Within PBEsol, ScNbNi2 in Pm (-2.4% uniaxial strain along [100]) is found to have a near-Fermi-level density of states (DOS, window half-width ≈ 0.2 eV) of 0.739 states/eV per atom, a mean Fermi speed of 2.161 10⁵ m/s, an energy relative to the unstrained structure of 3.128 meV/atom and a uniaxial stress (tension positive) of -2.163 GPa. KLiO<sub>6</sub>Ta<sub>2</sub> in R32, rhombohedral (pressurized to 4.5 GPa) was studied in LDA, where its computed E<sub>g</sub> equals 2.58 eV. Within PBEsol, ordered Ba0.5Ca0.5ZrO3 in Pmm2, #25 is found to have a frequency of the lowest Γ-point optical mode (negative values denote imaginary frequencies) of 84.46 cm^-1, an average ε<sub>∞</sub> of 4.655 and a directionally averaged long-wavelength refractive index of 2.158. Al<sub>4</sub>AsP<sub>3</sub> in R3m, rhombohedral was studied in GFN1-xTB (tight binding), where its C<sub>44</sub> equals 30.86 GPa, its Voigt-Reuss-Hill Poisson ratio ν<sub>VRH</sub> equals 0.281, its empirically estimated Vickers hardness equals 5.354 GPa, its longitudinal sound velocity v<sub>l</sub> (polycrystalline) equals 6.603 km s⁻¹, its transverse sound velocity v<sub>t</sub> of the polycrystalline aggregate equals 3.646 km s⁻¹ and its Debye temperature from elastic constants equals 435.3 K. O<sub>4</sub>TaW in P-42<sub>1</sub>m, tetragonal (-3% uniaxial deformation along [100]) was studied in PBE, where its near-Fermi-level density of states (DOS, window half-width ≈ 0.4 eV) equals 0.360 states/eV per atom. Within PBE, GaNbO<sub>6</sub>Pb<sub>2</sub> in P4/mmm, tetragonal (+0.5% isotropic strain within the (100) plane) is found to have a reciprocal of the direction-averaged inverse hole effective mass of 0.488 mₑ. Within r²SCAN, N<sub>2</sub>PbTi in P4/nmm, tetragonal (-3.6% isotropic strain within the (100) plane) is found to have a length of lattice vector c of 7.352 Å, a theoretical density of 8.469 g/cm^3, an average nearest-neighbor distance of 2.009 Å, a shortest Pb–neighbor distance in the first coordination shell of 2.324 Å, a longest Pb–X distance (X = first-shell neighbor) of 2.324 Å and an ε<sub>⊥</sub> (normal to the (100) plane) of 3.560 %. Within RPBE+D3, InLiSe in C2/m, monoclinic (pressurized to 4 GPa) is found to have a computed E<sub>g</sub> of 0.00 eV. An isolated sheet of Cl<sub>6</sub>FeSc was studied in rSCAN, where its net magnetization equals 0.62 μ_B/atom. Sr2CoCr2O6 in I4/mmm was studied in PBE+U, where its E<sub>form</sub> equals -2.11 eV/atom. Within rev-vdW-DF2, WTaTe4 in P-6m2 is found to have a theoretical density of 9.249 g/cm^3, an average nearest-neighbor distance of 2.770 Å, a lattice parameter a of 3.605 Å, a length of lattice vector c of 13.96 Å and an average distance from the Ta site to its 6 nearest neighbors of 2.792 Å. Within PBEsol, InNb<sub>2</sub>O<sub>8</sub>Sc in P2, monoclinic (strained +1.5% in shear between [001] and [010]) is found to have a conduction-band effective mass of 1.80 mₑ.